Relaxed structures from a DFT study of Cu on Al's site in Ga3AlAs4 (P-43m)

They can include metastable forms and reference structures, such as a clean host or a free molecule. Learned potentials proposed many of the starting structures, and made any amorphous part.

A periodic cell (Al5As24CuGa18, charge -2), relaxed in r2SCAN:
48
Lattice="-5.6712 -5.6712 5.6712 -5.6712 5.6712 5.6712 -5.6712 0 -11.3425" pbc="T T T"
As -7.09 1.411 -7.111
Al -5.675 0.011 -5.688
Ga -8.536 2.854 -5.736
Ga -8.547 -2.863 -5.627
As -9.984 -4.309 -4.308
As -7.086 -1.405 -4.256
As -9.932 1.433 -4.26
As -12.696 4.306 -4.314
Ga -11.303 -2.863 -2.872
Ga -11.409 2.847 -2.858
Ga -5.669 -2.814 -2.821
Ga -8.516 0.016 -2.844
Ga -2.799 0.048 -2.81
As -7.089 -4.25 -1.411
As -9.935 -1.4 -1.415
As -4.232 -1.411 -1.41
As -12.784 1.41 -1.41
As -7.084 1.428 -1.419
As -9.935 4.254 -1.431
Ga -8.508 -2.815 -0.001
Al -11.362 0.009 0.003
Al -5.655 0.009 -0.003
Ga -8.509 2.856 -0.002
As -9.926 -4.249 1.41
As -12.783 -1.412 1.41
As -7.081 -1.401 1.415
As -9.932 1.428 1.418
As -4.23 1.41 1.408
As -7.083 4.253 1.428
Ga -11.347 -2.815 2.819
Ga -2.807 -0.066 2.803
Ga -14.217 0.048 2.807
Ga -8.501 0.016 2.842
Ga -5.711 -2.862 2.869
Ga -5.608 2.848 2.853
As -7.029 -4.309 4.305
As -9.93 -1.404 4.255
As -4.26 -1.423 4.26
As -7.083 1.433 4.257
As -4.32 4.307 4.31
Ga -8.468 -2.863 5.622
Cu -5.671 -5.668 5.67
Al -11.342 0.01 5.687
Al -5.673 -0.006 5.671
Ga -8.48 2.853 5.731
As -7.084 -1.425 7.081
As -9.925 1.411 7.108
Ga -8.537 -0.066 8.536

A periodic cell (Al5As24CuGa18), relaxed in r2SCAN:
48
Lattice="-5.6712 -5.6712 5.6712 -5.6712 5.6712 5.6712 -5.6712 0 -11.3425" pbc="T T T"
As -7.148 1.432 -7.076
Ga -8.546 -2.923 -5.677
Al -5.724 -0.006 -5.679
Ga -8.537 2.923 -5.674
As -7.136 -1.451 -4.271
As -4.298 1.417 -4.277
As -9.944 1.463 -4.272
As -9.933 -4.408 -4.247
Ga -11.344 -2.927 -2.868
Ga -14.121 -0.024 -2.883
Ga -8.532 0.007 -2.862
Ga -2.893 -0.005 -2.885
Ga -11.341 2.921 -2.865
Ga -5.691 -2.836 -2.838
As -9.938 -1.444 -1.452
As -12.742 1.431 -1.46
As -7.07 -4.251 -1.389
As -4.287 -1.403 -1.43
As -7.104 1.404 -1.423
As -9.924 4.27 -1.397
Ga -8.524 -2.834 0
Al -11.337 0 -0.019
Al -5.697 -0.004 0.021
Ga -8.517 2.821 0
As -12.745 -1.401 1.431
As -1.438 -1.263 1.427
As -9.929 1.404 1.427
As -4.291 1.434 1.45
As -7.103 4.27 1.397
As -7.098 -1.449 1.451
Ga -11.343 -2.831 2.842
Ga -5.685 -2.927 2.863
Ga -14.139 -0.002 2.882
Ga -8.498 0.009 2.861
Ga -2.913 -0.006 2.882
Ga -5.683 2.918 2.858
As -7.105 -4.408 4.249
As -4.303 -1.468 4.284
As -9.895 -1.445 4.271
As -7.08 1.462 4.272
Ga -8.482 -2.921 5.664
Al -11.309 -0.001 5.677
Al -5.678 0.01 5.673
Ga -8.485 2.924 5.669
Cu -5.68 5.663 5.669
As -7.057 -1.469 7.054
As -9.878 1.431 7.079
As -9.926 -1.269 9.925

A periodic cell (Al5As24CuGa18, atomic moments summing to 1.3 μB), relaxed in r2SCAN:
48
Lattice="-5.6712 -5.6712 5.6712 -5.6712 5.6712 5.6712 -5.6712 0 -11.3425" pbc="T T T"
As -7.098 1.416 -7.087
Ga -8.526 -2.865 -5.687
Al -5.677 0.002 -5.668
Ga -8.514 2.866 -5.696
As -9.968 -4.307 -4.307
As -7.11 -1.425 -4.266
As -9.927 1.446 -4.268
Ga -11.354 -2.874 -2.867
Ga -11.349 2.878 -2.866
Ga -5.678 -2.824 -2.839
Ga -8.513 0.014 -2.847
Ga -2.828 -0.005 -2.815
As -7.102 -4.248 -1.43
As -9.929 -1.426 -1.441
As -4.266 -1.414 -1.411
As -15.59 -1.331 -1.395
As -12.759 1.428 -1.447
As -7.084 1.419 -1.415
As -9.926 4.265 -1.418
Ga -8.511 -2.826 -0.002
Al -11.344 0.01 -0.02
Al -5.673 0.005 0.02
Ga -8.504 2.843 -0.002
As -9.919 -4.251 1.427
As -12.75 -1.411 1.407
As -7.088 -1.431 1.442
As -1.426 -1.325 1.402
As -9.928 1.421 1.413
As -4.259 1.43 1.439
As -7.084 4.267 1.421
Ga -11.339 -2.823 2.835
Ga -14.188 -0.007 2.812
Ga -8.503 0.014 2.844
Ga -5.662 -2.877 2.867
Ga -2.859 -0.015 2.852
Ga -5.656 2.876 2.861
As -7.058 -4.307 4.316
As -9.912 -1.417 4.264
As -4.273 -1.421 4.27
As -7.084 1.446 4.264
Ga -8.494 -2.859 5.675
Al -11.342 0.008 5.666
Al -5.674 0.013 5.672
Ga -8.494 2.869 5.688
Cu -5.669 5.596 5.665
As -7.073 -1.422 7.07
As -9.914 1.418 7.089
Ga -8.488 -0.026 8.487

A periodic cell (Al5As24CuGa18, charge +2, atomic moments summing to 1.2 μB), relaxed in r2SCAN:
48
Lattice="-5.6712 -5.6712 5.6712 -5.6712 5.6712 5.6712 -5.6712 0 -11.3425" pbc="T T T"
As -7.089 -1.315 -9.923
As -7.119 1.437 -7.071
Ga -8.515 -2.873 -5.707
Al -5.696 -0.004 -5.665
Ga -8.521 2.89 -5.642
As -9.937 -4.355 -4.266
As -7.12 -1.441 -4.264
As -9.925 1.44 -4.262
As -4.27 1.425 -4.263
Ga -11.365 -2.88 -2.854
Ga -14.137 0.019 -2.872
Ga -2.877 -0.018 -2.864
Ga -11.292 2.89 -2.854
Ga -8.504 0.002 -2.846
Ga -5.663 2.831 -2.827
As -12.742 1.436 -1.452
As -7.08 -4.246 -1.418
As -9.916 -1.44 -1.448
As -4.283 -1.402 -1.422
As -15.599 -1.31 -1.392
As -7.087 1.413 -1.419
As -9.917 4.277 -1.398
Ga -8.512 -2.844 -0.006
Al -11.323 0 -0.023
Al -5.692 -0.001 0.025
Cu -0.008 -0.002 -0.004
Ga -8.501 2.823 -0.004
As -12.73 -1.401 1.42
As -7.101 -1.443 1.439
As -9.918 1.419 1.415
As -4.279 1.439 1.449
As -7.094 4.284 1.405
Ga -5.658 -2.876 2.844
Ga -8.508 0.001 2.838
Ga -11.348 2.829 2.822
Ga -14.139 -0.03 2.859
Ga -2.875 0.031 2.869
Ga -5.716 2.893 2.851
As -7.086 -4.344 4.275
As -9.9 -1.433 4.259
As -4.279 -1.441 4.265
As -7.088 1.443 4.264
Ga -8.485 2.896 5.64
Ga -8.505 -2.87 5.692
Al -11.319 0 5.658
Al -5.673 0.015 5.673
As -7.073 -1.44 7.072
As -9.901 1.434 7.078

A periodic cell (Al5As24CuGa18, charge +4), relaxed in r2SCAN:
48
Lattice="-5.6712 -5.6712 5.6712 -5.6712 5.6712 5.6712 -5.6712 0 -11.3425" pbc="T T T"
As -7.113 1.426 -7.076
Ga -8.498 -2.851 -5.716
Al -5.695 -0.012 -5.657
Ga -8.514 2.865 -5.627
As -9.939 -4.34 -4.289
As -7.118 -1.432 -4.255
As -9.919 1.427 -4.255
As -4.272 1.424 -4.253
Ga -11.381 -2.871 -2.851
Ga -2.888 -0.038 -2.86
Ga -11.276 2.882 -2.858
Ga -8.501 -0.022 -2.821
Ga -5.676 2.808 -2.82
As -12.743 1.44 -1.452
As -7.092 -4.247 -1.425
As -9.916 -1.449 -1.436
As -4.299 -1.401 -1.421
As -15.618 -1.329 -1.369
As -7.1 1.418 -1.41
As -9.924 4.282 -1.399
Ga -8.521 -2.873 -0.007
Al -11.334 -0.01 -0.03
Al -5.708 -0.008 0.031
Ga -8.514 2.812 0
As -7.113 -1.46 1.433
As -12.734 -1.403 1.421
As -1.424 -1.342 1.389
As -9.925 1.417 1.414
As -4.288 1.439 1.45
As -7.103 4.288 1.405
Ga -5.651 -2.871 2.842
Ga -8.526 -0.03 2.816
Ga -2.869 0.039 2.85
Ga -11.357 2.806 2.818
Ga -14.143 -0.049 2.859
Ga -5.747 2.883 2.857
As -9.917 -1.433 4.247
As -7.092 -4.339 4.297
As -4.275 -1.437 4.257
As -7.11 1.422 4.252
Ga -8.507 2.869 5.621
Cu -5.687 -5.653 5.676
Ga -8.532 -2.847 5.709
Al -11.332 -0.009 5.651
Al -5.679 0.011 5.674
As -7.09 -1.431 7.088
As -9.921 1.426 7.078
Ga -8.492 0.041 8.487

A periodic cell (Al5As24CuGa18, charge -1, atomic moments summing to 0.7 μB), relaxed in r2SCAN:
48
Lattice="-5.6712 -5.6712 5.6712 -5.6712 5.6712 5.6712 -5.6712 0 -11.3425" pbc="T T T"
As -7.061 -1.301 -9.935
As -7.113 1.429 -7.082
Ga -8.544 -2.895 -5.657
Al -11.34 0.012 -5.666
Al -5.692 0.008 -5.678
Ga -8.527 2.898 -5.699
As -9.953 -4.352 -4.263
As -7.11 -1.425 -4.264
As -9.931 1.458 -4.262
Ga -11.329 -2.885 -2.865
Ga -8.517 0.019 -2.852
Ga -2.841 0.034 -2.851
Ga -11.366 2.893 -2.856
Ga -5.67 -2.815 -2.83
Ga -14.156 -0.03 -2.849
As -7.07 -4.238 -1.4
As -9.93 -1.415 -1.434
As -4.252 -1.394 -1.42
As -15.611 -1.306 -1.386
As -12.751 1.427 -1.435
As -7.087 1.425 -1.419
As -9.922 4.268 -1.409
Ga -8.509 -2.816 0
Al -11.338 0.014 -0.004
Al -5.669 0.014 0.013
Ga -8.499 2.853 0.004
As -9.943 -4.241 1.402
As -12.755 -1.396 1.424
As -7.083 -1.414 1.434
As -9.917 1.428 1.424
As -4.254 1.431 1.433
As -7.08 4.273 1.419
Ga -11.338 -2.814 2.834
Ga -5.695 -2.884 2.865
Ga -14.167 0.027 2.854
Ga -8.491 0.021 2.856
Ga -2.856 -0.022 2.855
Ga -5.633 2.896 2.861
As -7.068 -4.343 4.276
As -9.91 -1.411 4.267
As -4.276 -1.437 4.276
As -7.071 1.459 4.266
Ga -8.475 -2.88 5.641
Cu -5.673 -5.666 5.664
Al -11.318 0.019 5.685
Ga -8.469 2.905 5.699
As -7.068 -1.437 7.067
As -9.892 1.438 7.092

A periodic cell (Al5As24CuGa18, charge +1, atomic moments summing to 0.6 μB), relaxed in r2SCAN:
48
Lattice="-5.6712 -5.6712 5.6712 -5.6712 5.6712 5.6712 -5.6712 0 -11.3425" pbc="T T T"
As -7.131 1.436 -7.071
Ga -8.535 -2.9 -5.697
Al -5.709 -0.006 -5.668
Ga -8.529 2.904 -5.665
As -9.954 -4.369 -4.276
As -7.135 -1.446 -4.271
As -4.274 1.414 -4.254
As -9.941 1.459 -4.272
Ga -11.365 -2.905 -2.867
Ga -8.525 0.004 -2.855
Ga -2.872 -0.03 -2.856
Ga -11.329 2.904 -2.864
Ga -5.692 -2.84 -2.844
Ga -5.672 2.836 -2.828
As -9.934 -1.444 -1.451
As -12.752 1.432 -1.465
As -7.094 -4.253 -1.414
As -4.294 -1.41 -1.425
As -15.579 -1.278 -1.425
As -7.096 1.403 -1.419
As -9.93 4.267 -1.399
Ga -8.523 -2.84 -0.001
Al -11.339 0.005 -0.027
Al -5.693 -0.003 0.029
Ga -8.514 2.817 -0.003
As -12.739 -1.405 1.42
As -1.458 -1.27 1.437
As -9.93 1.406 1.421
As -7.099 4.27 1.401
As -7.1 -1.451 1.452
As -4.282 1.438 1.453
Ga -5.665 -2.907 2.865
Ga -14.157 -0.034 2.857
Ga -8.505 0.005 2.854
Ga -2.908 0.01 2.894
Ga -5.697 2.901 2.854
As -7.084 -4.368 4.287
As -9.901 -1.44 4.268
As -4.298 -1.447 4.284
As -7.087 1.461 4.271
Ga -8.495 -2.892 5.684
Al -11.324 0 5.665
Al -5.68 0.017 5.672
Ga -8.492 2.91 5.66
Cu -5.677 5.574 5.669
As -7.062 -1.446 7.056
As -9.897 1.435 7.075
Ga -8.457 -0.01 8.445

A periodic cell (Al5As24CuGa18, charge +1, atomic moments summing to 1.9 μB), relaxed in r2SCAN:
48
Lattice="-5.6712 -5.6712 5.6712 -5.6712 5.6712 5.6712 -5.6712 0 -11.3425" pbc="T T T"
As -7.1 1.422 -7.083
Ga -8.522 -2.845 -5.691
Al -5.683 -0.005 -5.662
Ga -8.528 2.846 -5.658
As -9.961 -4.297 -4.291
As -7.109 -1.427 -4.256
As -9.928 1.413 -4.253
As -4.259 1.42 -4.247
Ga -11.367 -2.854 -2.853
Ga -11.326 2.85 -2.852
Ga -5.685 -2.84 -2.839
Ga -8.507 -0.004 -2.83
Ga -2.845 -0.013 -2.829
Ga -5.681 2.831 -2.833
As -7.104 -4.255 -1.426
As -9.927 -1.433 -1.432
As -4.273 -1.414 -1.414
As -12.767 1.425 -1.432
As -7.093 1.416 -1.41
As -9.934 4.262 -1.415
Ga -8.517 -2.842 -0.002
Al -11.347 -0.004 -0.017
Al -5.686 -0.004 0.016
Cu -0.011 -0.002 0.005
Ga -8.518 2.831 -0.001
As -12.757 -1.415 1.411
As -7.101 -1.435 1.431
As -1.402 -1.383 1.387
As -9.938 1.417 1.413
As -4.263 1.426 1.431
As -7.098 4.263 1.414
Ga -14.187 -0.018 2.825
Ga -8.526 -0.008 2.828
Ga -2.836 0.01 2.83
Ga -5.702 2.851 2.847
Ga -5.664 -2.854 2.85
As -4.261 -1.418 4.25
As -7.101 1.412 4.249
As -7.067 -4.298 4.291
As -9.924 -1.429 4.253
Ga -8.506 -2.846 5.686
Al -11.346 -0.005 5.661
Al -5.68 0.002 5.671
Ga -8.499 2.848 5.652
As -7.1 -1.415 7.093
As -9.93 1.423 7.083
Ga -8.525 0.01 8.511
As -9.966 -1.375 9.965

A periodic cell (Al5As24CuGa18, charge +3, atomic moments summing to 0.6 μB), relaxed in r2SCAN:
48
Lattice="-5.6712 -5.6712 5.6712 -5.6712 5.6712 5.6712 -5.6712 0 -11.3425" pbc="T T T"
Ga -8.546 0.039 -8.464
As -7.108 1.446 -7.069
Ga -8.504 -2.859 -5.71
Al -11.34 0.022 -5.666
Al -5.689 0.003 -5.658
Ga -8.509 2.885 -5.635
As -9.943 -4.33 -4.285
As -12.739 -1.423 -4.265
As -7.115 -1.428 -4.261
As -9.92 1.453 -4.259
Ga -11.368 -2.873 -2.855
Ga -14.132 0.03 -2.877
Ga -2.871 -0.031 -2.854
Ga -11.286 2.894 -2.854
Ga -8.494 0.002 -2.834
As -12.743 1.449 -1.455
As -7.084 -4.232 -1.422
As -9.913 -1.43 -1.442
As -4.285 -1.393 -1.416
As -15.587 -1.297 -1.393
As -7.079 1.425 -1.411
As -9.917 4.289 -1.397
Ga -8.509 -2.841 -0.002
Al -11.326 0.011 -0.028
Al -5.686 0.007 0.035
Ga -8.498 2.828 -0.002
As -9.929 -4.236 1.42
As -12.726 -1.39 1.421
As -7.095 -1.438 1.447
As -1.432 -1.3 1.414
As -9.916 1.428 1.414
As -7.087 4.294 1.408
As -4.271 1.451 1.458
Ga -11.331 -2.835 2.848
Ga -8.508 0.001 2.835
Ga -11.343 2.833 2.823
Ga -5.641 -2.873 2.855
Ga -14.141 -0.034 2.857
Ga -5.718 2.891 2.853
As -7.079 -4.328 4.297
As -9.896 -1.421 4.263
As -4.273 -1.425 4.27
As -7.088 1.453 4.265
Ga -8.492 2.89 5.638
Ga -8.506 -2.858 5.707
Al -11.32 0.008 5.657
Cu -5.672 5.636 5.672
As -9.903 1.442 7.082

A periodic cell (Al11As48CuGa36, charge -2), relaxed in r2SCAN:
96
Lattice="5.6712 11.3425 5.6712 5.6712 5.6712 -11.3425 -5.6712 11.3425 -5.6712" pbc="T T T"
As 1.41 15.592 -12.78
Ga 2.82 14.174 -11.361
Al -0.007 16.998 -11.358
Ga 2.843 19.847 -11.346
As 4.26 9.893 -9.934
As 1.414 12.745 -9.931
As -1.426 15.584 -9.931
As 4.254 15.579 -9.931
As 1.416 18.417 -9.936
As 4.256 21.266 -9.923
Ga 5.725 8.463 -8.54
Ga 2.845 11.315 -8.526
Ga -0.021 14.15 -8.508
Ga 5.689 14.176 -8.499
Ga 2.837 16.999 -8.511
Ga -0.002 19.833 -8.508
Ga 5.682 19.842 -8.514
Ga 2.831 22.674 -8.494
Ga 5.617 25.541 -8.54
As 4.258 7.073 -7.11
As 1.411 9.912 -7.098
As 7.084 9.923 -7.081
As -1.438 12.744 -7.085
As 4.256 12.744 -7.096
As 1.412 15.575 -7.097
As 7.11 15.586 -7.083
As 4.264 18.413 -7.096
As 1.413 21.248 -7.079
As 7.085 21.264 -7.089
As 4.251 24.09 -7.081
Ga 2.834 8.479 -5.692
Al -0.015 11.327 -5.679
Al 5.67 11.33 -5.665
Ga 2.836 14.161 -5.674
Al 0.007 17.001 -5.674
Al 5.693 17 -5.672
Ga 2.847 19.829 -5.668
Ga 8.54 19.804 -5.729
Al 5.666 22.669 -5.679
Ga -2.868 14.134 -5.617
Ga 8.543 14.195 -5.616
As 1.411 7.074 -4.257
As -1.437 9.921 -4.263
As 4.247 9.904 -4.261
As -4.316 12.689 -4.316
As 1.407 12.745 -4.255
As 7.083 12.741 -4.253
As -1.409 15.595 -4.26
As 4.265 15.577 -4.261
As 9.985 15.643 -4.313
As 1.42 18.411 -4.261
As 7.118 18.409 -4.261
As 4.264 21.254 -4.26
Ga -0.019 8.504 -2.852
Ga -2.873 11.383 -2.873
Ga 8.542 16.942 -2.865
Ga 5.682 19.816 -2.861
Ga 2.817 5.644 -2.827
Ga 2.833 11.328 -2.835
Ga -0.004 14.176 -2.829
Ga 5.675 14.157 -2.826
Ga -2.82 17.008 -2.821
Ga 2.85 17.002 -2.842
Ga 0.058 19.866 -2.801
Ga 2.807 22.613 -2.802
As 1.41 4.221 -1.412
As -1.421 7.074 -1.421
As 4.247 7.073 -1.417
As 1.413 9.908 -1.418
As -1.415 12.744 -1.416
As 4.248 12.742 -1.408
As 1.421 15.594 -1.417
As 7.084 15.583 -1.409
As -1.411 18.437 -1.413
As 4.263 18.418 -1.421
As 1.359 21.314 -1.359
Ga 2.803 19.869 -0.056
Al -0.002 5.646 -0.004
Ga 2.845 8.504 0.017
Al -0.001 11.334 -0.003
Al 5.672 11.329 0.019
Ga 8.484 14.146 0.009
Ga 2.83 14.171 0.01
Al 0.004 17.02 0.001
Al 5.665 16.997 -0.007
Cu -0.001 22.671 -0.002
As 1.417 7.069 1.417
As 4.262 9.914 1.437
As 1.414 12.738 1.413
As 7.082 12.738 1.445
As 4.255 15.593 1.413
As 1.414 18.442 1.413
Ga 2.82 17.006 2.819
Ga 2.873 11.378 2.87
Ga 5.616 14.132 2.867
As 4.313 12.687 4.312

A periodic cell (Al11As48CuGa36, atomic moments summing to 1.3 μB), relaxed in r2SCAN:
96
Lattice="5.6712 11.3425 5.6712 5.6712 5.6712 -11.3425 -5.6712 11.3425 -5.6712" pbc="T T T"
Ga 2.83 11.356 -14.181
As 1.419 15.602 -12.759
As 4.253 24.118 -12.757
Al 0.001 11.356 -11.34
Ga 2.839 14.185 -11.34
Al -0.001 17.016 -11.347
Ga 2.833 19.858 -11.34
As 4.258 9.913 -9.934
As 1.423 12.763 -9.92
As -1.417 15.599 -9.924
As 4.258 15.604 -9.918
As 1.413 18.432 -9.926
As 7.085 18.444 -9.927
As 4.254 21.282 -9.93
Ga 0 8.514 -8.509
Ga 5.683 8.48 -8.532
Ga 2.845 11.336 -8.51
Ga -0.003 14.181 -8.502
Ga 5.681 14.185 -8.499
Ga 2.835 17.023 -8.502
Ga 8.523 17.05 -8.487
Ga 5.667 19.862 -8.507
Ga 2.834 22.693 -8.506
Ga 5.657 25.551 -8.526
As 4.253 7.085 -7.097
As 1.42 9.928 -7.088
As 7.089 9.925 -7.097
As -1.423 12.757 -7.089
As 4.256 12.764 -7.089
As 1.415 15.604 -7.083
As 7.097 15.611 -7.083
As 4.255 18.437 -7.084
As 1.411 21.278 -7.085
As 7.084 21.279 -7.091
As 4.252 24.111 -7.089
As 9.965 18.395 -7.041
Ga 2.83 2.841 -5.669
Al 0.005 5.682 -5.668
Ga -2.846 8.536 -5.687
Ga 2.841 8.509 -5.675
Al -0.002 11.345 -5.673
Al 5.674 11.345 -5.678
Ga -2.853 14.154 -5.659
Ga 2.834 14.182 -5.67
Ga 8.526 14.205 -5.656
Al -0.005 17.02 -5.667
Al 5.679 17.024 -5.668
Ga 8.518 19.837 -5.702
Ga 2.831 19.856 -5.672
As -1.412 9.931 -4.251
As 4.257 9.932 -4.256
As -4.29 12.705 -4.296
As 1.416 12.76 -4.256
As 7.088 12.766 -4.255
As -1.422 15.599 -4.253
As 4.255 15.607 -4.26
As 9.975 15.645 -4.298
As 7.096 18.439 -4.255
As 4.251 21.274 -4.258
As 1.423 7.093 -4.248
As 1.414 18.44 -4.248
Ga -2.847 11.361 -2.851
Ga 8.525 17.003 -2.861
Ga 2.833 5.665 -2.828
Ga 0.003 8.513 -2.83
Ga 5.672 8.512 -2.836
Ga 2.841 11.351 -2.834
Ga 0.003 14.186 -2.837
Ga 5.669 14.186 -2.839
Ga 2.837 17.023 -2.836
Ga 0.014 19.879 -2.808
Ga 2.814 22.671 -2.813
As 1.411 4.241 -1.412
As -1.413 7.09 -1.412
As 4.252 7.092 -1.415
As 1.425 9.932 -1.411
As -1.416 12.771 -1.415
As 4.258 12.766 -1.414
As 1.413 15.611 -1.415
As 7.086 15.602 -1.421
As 4.257 18.436 -1.418
As 1.378 21.316 -1.357
Al 0.003 5.665 0.002
Ga 2.845 8.515 0.012
Al 0.001 11.346 0.001
Al 5.673 11.352 0.01
Ga 2.835 14.191 -0.002
Al 0.001 17.034 0.002
As 1.417 7.093 1.417
As 4.258 9.941 1.432
As 7.088 12.763 1.431
As 4.252 15.607 1.416
As 1.419 18.452 1.414
Ga 2.838 5.677 2.836
Ga 5.641 14.163 2.852
Cu 5.659 11.357 5.658

A periodic cell (Al11As48CuGa36, charge -1, atomic moments summing to 0.7 μB), relaxed in r2SCAN:
96
Lattice="5.6712 11.3425 5.6712 5.6712 5.6712 -11.3425 -5.6712 11.3425 -5.6712" pbc="T T T"
Cu -0.001 17.008 -17.01
As 1.405 15.594 -12.783
As 4.254 24.106 -12.756
Ga 2.823 14.18 -11.36
Al -0.005 17.006 -11.358
Ga 2.839 19.847 -11.345
As 4.258 9.91 -9.93
As 1.414 12.754 -9.932
As -1.422 15.593 -9.933
As 4.254 15.587 -9.931
As 1.414 18.421 -9.933
As 4.256 21.265 -9.925
As 7.082 24.109 -9.929
Ga 5.704 8.479 -8.533
Ga 2.839 11.332 -8.519
Ga -0.015 14.165 -8.51
Ga 5.684 14.179 -8.501
Ga 2.836 17.007 -8.512
Ga -0.002 19.841 -8.511
Ga 5.677 19.845 -8.509
Ga 2.831 22.678 -8.5
Ga 5.622 25.531 -8.533
As 4.256 7.077 -7.11
As 1.413 9.921 -7.096
As 7.087 9.923 -7.088
As -1.433 12.752 -7.091
As 4.256 12.752 -7.092
As 1.412 15.589 -7.094
As 7.107 15.588 -7.081
As 4.259 18.42 -7.091
As 1.411 21.258 -7.085
As 7.091 21.261 -7.087
As 4.251 24.089 -7.082
Ga 2.835 8.493 -5.69
Al -0.015 11.336 -5.68
Al 5.67 11.334 -5.671
Ga 2.832 14.17 -5.676
Al 0.004 17.012 -5.673
Al 5.685 17.007 -5.675
Ga 2.838 19.842 -5.672
Ga 8.536 19.818 -5.702
Al 5.666 22.676 -5.672
Ga -2.855 14.157 -5.64
Ga 8.531 14.184 -5.627
As 1.412 7.085 -4.262
As -1.436 9.925 -4.265
As 4.249 9.914 -4.262
As -4.307 12.724 -4.324
As 1.411 12.749 -4.26
As 7.08 12.744 -4.252
As -1.41 15.6 -4.259
As 4.258 15.589 -4.263
As 9.981 15.627 -4.317
As 1.418 18.425 -4.257
As 7.109 18.416 -4.261
As 4.255 21.261 -4.256
Ga -2.877 11.369 -2.877
Ga 8.54 16.963 -2.87
Ga 5.675 19.836 -2.851
Ga 2.825 5.662 -2.835
Ga -0.014 8.509 -2.849
Ga 2.834 11.336 -2.838
Ga -0.002 14.176 -2.837
Ga 5.671 14.17 -2.834
Ga -2.828 17.012 -2.831
Ga 2.841 17.009 -2.843
Ga 0.029 19.862 -2.809
Ga 2.801 22.645 -2.81
As 1.417 4.241 -1.419
As -1.42 7.081 -1.421
As 4.252 7.081 -1.418
As 1.413 9.917 -1.419
As 4.252 12.75 -1.413
As -1.421 12.752 -1.423
As 1.418 15.594 -1.419
As 7.087 15.593 -1.422
As 4.255 18.427 -1.425
As 1.36 21.311 -1.371
Al -0.001 5.657 -0.005
Ga 2.841 8.506 0.008
Al 0 11.337 -0.003
Al 5.671 11.337 0.011
Ga 2.836 14.176 0.003
Ga 8.492 14.165 0.001
Al 0 17.016 -0.002
Al 5.667 17.011 -0.009
Ga 2.801 19.866 -0.036
As 1.416 7.08 1.414
As 4.259 9.92 1.428
As 1.423 12.748 1.421
As 7.083 12.752 1.429
As 4.257 15.599 1.41
Ga 2.825 17.011 2.824
Ga 2.874 11.36 2.872
Ga 5.639 14.155 2.856
As 4.322 12.715 4.302

A periodic cell (Al5As24CuGa18, charge +1, net moment 3 μB), relaxed in HSE06:
48
Lattice="-5.6712 -5.6712 5.6712 -5.6712 5.6712 5.6712 -5.6712 0 -11.3425" pbc="T T T"
As -7.103 1.426 -7.085
Ga -8.512 -2.838 -5.692
Al -5.685 -0.002 -5.666
Ga -8.525 2.848 -5.649
As -9.953 -4.282 -4.282
As -7.101 -1.425 -4.253
As -9.928 1.41 -4.254
As -4.26 1.413 -4.249
Ga -11.368 -2.843 -2.845
Ga -8.509 -0.008 -2.832
Ga -2.847 -0.02 -2.83
Ga -11.316 2.849 -2.847
Ga -5.678 2.824 -2.83
As -7.101 -4.257 -1.425
As -9.927 -1.43 -1.422
As -4.28 -1.415 -1.416
As -12.766 1.428 -1.433
As -7.093 1.408 -1.412
As -9.93 4.263 -1.409
Ga -8.516 -2.848 -0.002
Al -11.351 -0.002 -0.014
Al -5.682 0.001 0.016
Cu -0.012 -0.005 0.004
Ga -8.515 2.824 -0.002
As -12.752 -1.417 1.417
As -7.103 -1.431 1.421
As -1.415 -1.398 1.399
As -9.935 1.409 1.411
As -4.264 1.431 1.437
As -7.102 4.264 1.409
Ga -5.661 -2.842 2.839
Ga -14.184 -0.021 2.828
Ga -8.522 -0.009 2.829
Ga -2.842 0.012 2.836
Ga -11.353 2.825 2.829
Ga -5.716 2.85 2.846
As -7.074 -4.282 4.278
As -9.928 -1.426 4.251
As -4.262 -1.42 4.254
As -7.103 1.409 4.254
Ga -8.508 2.846 5.645
Ga -8.514 -2.841 5.687
Al -11.347 -0.004 5.663
Al -5.681 0.002 5.673
As -7.1 -1.419 7.09
As -9.931 1.423 7.084
Ga -8.517 0.016 8.504
As -9.954 -1.387 9.948

A periodic cell (Al5As24CuGa18, net moment 2 μB), relaxed in HSE06:
48
Lattice="-5.6712 -5.6712 5.6712 -5.6712 5.6712 5.6712 -5.6712 0 -11.3425" pbc="T T T"
As -7.092 1.416 -7.087
Ga -8.514 -2.855 -5.691
Al -5.672 -0.001 -5.673
Ga -8.511 2.865 -5.7
As -9.953 -4.296 -4.301
As -7.101 -1.421 -4.264
As -9.925 1.448 -4.265
As -4.25 1.416 -4.246
Ga -11.354 -2.867 -2.864
Ga -11.353 2.885 -2.871
Ga -5.677 -2.833 -2.841
Ga -8.516 0.008 -2.847
Ga -2.831 -0.011 -2.818
As -7.098 -4.253 -1.428
As -9.931 -1.426 -1.431
As -4.27 -1.418 -1.415
As -15.572 -1.329 -1.402
As -12.756 1.43 -1.45
As -7.086 1.411 -1.415
As -9.924 4.258 -1.419
Ga -8.51 -2.833 -0.001
Al -11.349 0.01 -0.017
Al -5.671 0.003 0.016
Ga -8.504 2.836 -0.001
As -12.749 -1.418 1.408
As -7.086 -1.432 1.436
As -1.444 -1.321 1.407
As -9.926 1.413 1.413
As -4.264 1.427 1.439
As -7.085 4.261 1.421
Ga -11.34 -2.83 2.838
Ga -14.184 -0.014 2.815
Ga -8.501 0.009 2.845
Ga -5.663 -2.873 2.867
Ga -2.865 -0.008 2.861
Ga -5.649 2.883 2.864
As -7.078 -4.295 4.316
As -9.922 -1.412 4.262
As -4.277 -1.421 4.274
As -7.084 1.449 4.259
Ga -8.51 -2.847 5.682
Al -11.344 0.008 5.673
Al -5.672 0.021 5.671
Ga -8.497 2.87 5.685
Cu -5.668 5.593 5.662
As -7.067 -1.421 7.063
As -9.916 1.42 7.09
Ga -8.48 -0.022 8.479
